Computed values

Formula & Symmetry & System & Method & Nearest-neighbour Ir–Se distance, charge state +2 [Å] & Ir displacement from the ideal lattice site, charge state +2 [Å] & Nearest-neighbour Ir–Se distance, charge state +1 [Å] & Ir displacement from the ideal lattice site, charge state +1 [Å] & Nearest-neighbour Ir–Se distance, charge state 0 [Å] & Ir displacement from the ideal lattice site, charge state 0 [Å] \\
\hline
ordered Mg$_{0.125}$Zn$_{0.875}$Se & F$\bar{4}$3m & substitutional Ir impurity at the Zn site (IrZn), chemically ordered alloy, 4b site, 4 Se neighbors, mean bond length 2.47 Å & DD-RSH-CAM & 2.37 & 0.06 & 2.39 & 0.05 & 2.49 & 0.00 \\